{"formula": "monoclinic calcium nickel silicide Ca3Ni2Si4", "sg": "C2/m, No. 12", "xc": "DFT-r2SCAN", "absorption of a small sphere in water (400 to 700 nm) [μm²/μm³]": 21, "absorption of a small sphere in water (700 to 1350 nm) [μm²/μm³]": 5.7}